Formula	System	Method	Remark	Result
HfO2 in the monoclinic P21/c phase with cation-site fractions of 6.25% Gd and 6.25% Sc and a compensating O-site vacancy fraction of 3.12%	stress-free, one quasi-random Hf28Gd2Sc2O62 cell	r²SCAN+rVV10	-	mean static permittivity (at fixed strain) 17.2; lowest principal static permittivity (at fixed strain) 14.7; middle principal static permittivity (at fixed strain) 17.5; highest principal static permittivity (at fixed strain) 19.2
tetragonal (P42/nmc) Hf0.5Zr0.5O2 with Y on 6.25% of the cation sites and compensating vacancies on 1.56% of the O sites	clamped to the polar phase's (001) plane at 0% biaxial strain, in its own lowest orientation, one quasi-random Hf15Zr15Y2O63 cell	LDA	the same calculation in r2SCAN+rVV10 missed its lab check; the tetragonal cell is distorted, and is tetragonal only on average; linear only in small fields	mean static permittivity (at fixed strain) 35.1; static permittivity normal to the film (at fixed strain, with its fourfold axis in the film's plane) 38.7; lowest principal static permittivity (at fixed strain) 22.0; middle principal static permittivity (at fixed strain) 35.6; highest principal static permittivity (at fixed strain) 47.8
Hf0.5Zr0.5O2 (polar orthorhombic, Pca2_1) co-doped with Y on 3.12% and Ga on 3.12% of cation sites, with charge-compensating vacancies on 1.56% of the O sublattice	stress-free, one quasi-random Hf15Zr15YGaO63 cell	HSE06	-	mean static permittivity (at fixed strain) 23.3; static permittivity along the long axis a (at fixed strain) 19.9; static permittivity along b (at fixed strain) 24.3; static permittivity along the polar axis c (at fixed strain) 25.7
SrTiO3 in its perovskite form	(001) film at -0.5% biaxial strain, space group I4/mcm, pseudocubic axes a ≤ b, single domain at 0 K and fixed strain	LDA	the same calculation in r2SCAN+rVV10 missed its lab check; a very soft mode makes the permittivity uncertain normal to the film; functionals disagree over twofold along one direction; functionals disagree on whether it's polar; omits the quantum motion that keeps real SrTiO3 non-polar	mean static permittivity 600; static permittivity normal to the film 940; static permittivity along a 425; static permittivity along b 425; static permittivity along c 940
HfO2:Mg (6.25 cat%) in the monoclinic P21/c phase with compensating V_O on 3.12% of sites	clamped to the polar phase's (001) plane at 0% biaxial strain, in its own lowest orientation, one quasi-random Hf30Mg2O62 cell	PBEsol	not checked against measurements	mean static permittivity (at fixed strain) 17.4; static permittivity normal to the film (at fixed strain, with its long axis along the film's normal and its twofold axis in the film's plane) 15.1; mean optical permittivity 4.82; lowest principal static permittivity (at fixed strain) 14.9; middle principal static permittivity (at fixed strain) 18.5; highest principal static permittivity (at fixed strain) 18.7
Hf0.5Zr0.5O2:Gd (18.8 cat%) in the monoclinic P21/c phase with compensating V_O on 4.69% of sites	stress-free, one quasi-random Hf13Zr13Gd6O61 cell	HSE06	-	mean static permittivity (at fixed strain) 17.8; lowest principal static permittivity (at fixed strain) 15.8; middle principal static permittivity (at fixed strain) 18.3; highest principal static permittivity (at fixed strain) 19.3
oxygen-deficient Al-doped rutile TiO2 (2 Ti-site Al and 1 O vacancy in 16 f.u.)	lowest arrangement found, (100) film clamped to the lattice of RuO2, space group P1, the ideal rutile cell's axes, single domain at 0 K and fixed strain	r²SCAN+rVV10 with PBEsol's Born charges and ε∞	this method missed its lab check; the rutile cell can't hold a distortion that may lower it; the cell is polar, so this may be a frozen ferroelectric's response; undoped rutile TiO2 comes out much too soft	mean static permittivity 74.7; static permittivity normal to the film 68.5; static permittivity along a 68.3; static permittivity along b 66.7; static permittivity along c 89.1
rutile TiO2 with 2 Ge for Ti in 8 formula units	one quasi-random cell, stress-free, space group P1, the ideal rutile cell's axes a ≤ b, single domain at 0 K and fixed strain	PBEsol	the same calculation in r2SCAN+rVV10 missed its lab check; functionals disagree on whether it's polar; the cell is polar, so this may be a frozen ferroelectric's response; undoped rutile TiO2 comes out much too soft	mean static permittivity 142; static permittivity along a 175; static permittivity along b 178; static permittivity along c 73.9